DFT results

alpha-Al2O3, Mo dopant on an Al site (Mo_Al), charge 0, spin 3/2, about C3 symmetry, nucleus: Mo with 6 O at 2.03 to 2.08 Å, part of the defect and with the most spin by DD-PBE0 on HSE06 geometries (remark: transition-metal guests' couplings missed their lab check; the orbital term is left out, and may be large) -> ⁹⁵Mo Fermi-contact hyperfine constant 102 MHz, molybdenum-95 axial hyperfine coupling b (A∥ = a + 2b) -0.55 MHz